BaAlSiH in P3m1, (101̄0) face, terminated by Ba over Si, from the bulk band edges by DFT-r2SCAN → E_vac − E_CBM 1.06 eV
Ba3In2P4 in C2/c, (110) surface, ending in Ba over P, from the bulk band edges by r2SCAN+rVV10 → E_vac − E_CBM 1.75 eV
Ca₂VO₃ in P3̄m1, (101̄2) face, terminated by Ca₂VO₃ over Ca₂VO₃, from the bulk band edges by DFT-HSE06 → E_vac − E_CBM -0.73 eV
CuMnSbO6 in P42nm, (110) surface, ending in 3 O over Cu2Mn2Sb2O6, from the bulk band edges by r2SCAN+U → E_vac − E_CBM 6.77 eV
tin(II) oxalate in C2/c, (2 0 3̄) face, terminated by O over C, from the bulk band edges by r2SCAN+rVV10 → E_vac − E_CBM 3.72 eV
K₂Sn₂O₃ in I2₁3, (2 1 1) face, terminated by KSn (out of KSnO) over 2 O, from the bulk band edges by DFT-HSE06 → E_vac − E_CBM 1.69 eV
Mg4P6N12Se in I-43m, (100) surface, ending in half a plane of P over 2 Mg, from the bulk band edges by DFT-HSE06 → E_vac − E_CBM 0.53 eV
K₃Os(SO₂)(CN)₄·H₂O in P1̄, (0 0 1) face, terminated by H (out of NH) over H, O, 2 K, 2 N, O, 2 C, N (out of NH) and S, from the bulk band edges by DFT-HSE06 → E_vac − E_CBM 1.99 eV
K3ZnH5 in I4/mcm, (110) surface, ending in K2H2 over K, from the bulk band edges by DFT-r2SCAN → E_vac − E_CBM 0.23 eV
BaNb₂O₃(PO₄)₂ in R3̄c, (101̄4) face, terminated by O over O, O and Nb, from the bulk band edges by DFT-r2SCAN → E_vac − E_CBM 6.17 eV
Zr₂Pt₂GaBi in I4̄2d, (0 0 1) face, terminated by Zr₂GaBi over 2 Pt, from the bulk band edges by DFT-HSE06 → E_vac − E_CBM 3.13 eV
VB₂O₄ in C2/c, (0 1 0) face, terminated by VO₂ over 2 B, from the bulk band edges by r2SCAN+U → E_vac − E_CBM 0.98 eV
BaCrF5 in P212121, (110) surface, ending in half a plane of F over half a plane of F and F, from the bulk band edges by r2SCAN+U → E_vac − E_CBM 3.23 eV
MgCd₂S₃ in Cmc2₁, (1 1 0) face, terminated by MgCdS₂ over Cd₂S₂, from the bulk band edges by DFT-r2SCAN → E_vac − E_CBM 4.08 eV
Sr₅Ga₆O₁₄ in P2₁/c, (0 0 1) face, terminated by a half layer of Sr over Sr, from the bulk band edges by DFT-HSE06 → E_vac − E_CBM -1.02 eV
Sr₂SnS₅ in P2₁2₁2, (0 4 1) face, terminated by S (out of SnS₅) over Sr₄S₃, 2 S, SnS₄ (out of SnS₅) and Sn, from the bulk band edges by DFT-r2SCAN → E_vac − E_CBM 3.99 eV